DFT results

At the GGA-PBEsol level, the Cu3 Ni1 Si2 Sr2(11-20) surface [P3m1] (8.1 Å thick film) shows a density of states within about 0.2 eV of the Fermi level of 0.517 states/eV per atom.
According to r²SCAN, the Pt1 Se1 Te1(010) surface [P21/m] (7.8 Å thick film) (remark: doubtful) has a density of states within about 0.2 eV of the Fermi level of 0.552 states/eV per atom.
According to r²SCAN, the L12 zirconium trialuminide(111) surface [Pm-3m] (11.8 Å thick film) has a density of states within about 0.2 eV of the Fermi level of 0.279 states/eV per atom.
According to r²SCAN, the Cu1 Rh3 Sc4(110) surface [P4/mmm] (11.2 Å thick film) has a density of states within about 0.2 eV of the Fermi level of 0.684 states/eV per atom.
At the HSE12s level, the Al2 B2 Co1 Mn2(100) surface [Cmmm] (7.1 Å thick film) shows a density of states within about 0.2 eV of the Fermi level of 0.249 states/eV per atom, a spin polarisation near the Fermi level of 1.93 % and a largest spin moment on one atom of 3.911 μB.
At the r²SCAN level, a (100) film of Ba6CaMg (about 10 Å thick ({110} on the underlying tetragonal axes)) shows a density of states within about 0.2 eV of the Fermi level of 1.639 states/eV per atom.
According to optB86b-vdW, the Al2 Cu2 Ni1(010) surface [Cm] (7.1 Å thick film) (remark: doubtful) has a density of states within about 0.2 eV of the Fermi level of 0.337 states/eV per atom.
At the HSE06 level, the (11-20) surface of Ta3TiC2Sn2 [P3m1] (6.4 Å film) shows a density of states within about 0.2 eV of the Fermi level of 0.368 states/eV per atom.
According to GGA-PBEsol, the Cr1 Ni1 P1(010) surface [Pnma] (3.5 Å thick film) (remark: not the ground state) has a density of states within about 0.2 eV of the Fermi level of 0.807 states/eV per atom, a spin polarisation near the Fermi level of 46.20 % and a largest spin moment on one atom of 2.588 μB.
According to r²SCAN, the (001) surface of Hf3CoGe2 [Pnma] (10.3 Å film) has a density of states within about 0.2 eV of the Fermi level of 0.652 states/eV per atom.
At the GGA-PBEsol level, the Fe1 Ni1 Zn2(110) surface [P4/mmm] (5.5 Å thick film) shows a density of states within about 0.2 eV of the Fermi level of 0.705 states/eV per atom, a spin polarisation near the Fermi level of -52.69 % and a largest spin moment on one atom of 2.462 μB.
At the r²SCAN level, the Co4 Ni1 Ru1(010) surface [Amm2] (6.3 Å thick film) shows a density of states within about 0.2 eV of the Fermi level of 0.788 states/eV per atom, a spin polarisation near the Fermi level of -53.87 % and a largest spin moment on one atom of 2.181 μB.
According to HSE06, the Hf1 N1 Ta2(100) surface [P4/nmm] (4.9 Å thick film) has a density of states within about 0.2 eV of the Fermi level of 0.528 states/eV per atom.
According to BEEF-vdW, the Mg1 Pd2 Pt5(100) surface [I4/mmm] (9.7 Å thick film) has a density of states within about 0.2 eV of the Fermi level of 1.231 states/eV per atom.
At the HSE06 level, the ordered MnAs0.5Sb0.5(11-20) surface [P-6m2] (5.6 Å thick film) shows a density of states within about 0.2 eV of the Fermi level of 0.259 states/eV per atom, a spin polarisation near the Fermi level of 93.05 % and a largest spin moment on one atom of 4.333 μB.
According to GGA-PBEsol, the Fe2 Mn1 Ni2 Pd1(110) surface [P4/mmm] (3.7 Å thick film) has a density of states within about 0.2 eV of the Fermi level of 0.962 states/eV per atom and a largest spin moment on one atom of 3.680 μB.
According to HSE03, Mo3 Ta4 [R-3m] has a density of states within about 0.2 eV of the Fermi level of 0.649 states/eV per atom.
According to rVV10, an ultrathin sheet of S2 Se2 Ta1 W1 [Cm] (number of layers: 3) has a density of states within about 0.2 eV of the Fermi level of 0.520 states/eV per atom.
At the GGA-PBEsol level, a thin (110)-oriented layer of Ni4 Pd1 (t_film ≈ 9 Å, surface ∥ parent {100}_cubic) shows a density of states within about 0.2 eV of the Fermi level of 1.688 states/eV per atom, a spin polarisation near the Fermi level of -77.22 % and a largest spin moment on one atom of 0.815 μB.
At the HSE06 level, the Cu3 Pd1 Pt2(110) surface [P4/mmm] (7.7 Å thick film) (remark: doubtful) shows a density of states within about 0.2 eV of the Fermi level of 0.403 states/eV per atom.
At the vdW-DF-cx level, an ultrathin sheet of Mo2 S6 Ta1 [Cm] (thickness 1 layer) shows a density of states within about 0.2 eV of the Fermi level of 0.308 states/eV per atom.
At the r²SCAN level, a thin (10-10)-oriented layer of Ir3 Ti4 (thickness ≈ 13 Å, Nb substituted for the outermost Ti) (remark: doubtful: the average over energy may be far from the value at the Fermi level itself, and can even change the other way) shows a density of states within about 0.2 eV of the Fermi level of 0.680 states/eV per atom.
At the r²SCAN level, the (110) surface of Hf3RuZn2 [P4/mmm] (9.1 Å film) shows a density of states within about 0.2 eV of the Fermi level of 0.721 states/eV per atom.
According to r2SCAN+SOC, the S2 Sc6 Se1 Te3(010) surface [C2/m] (11.6 Å thick film) has a density of states within about 0.2 eV of the Fermi level of 0.545 states/eV per atom.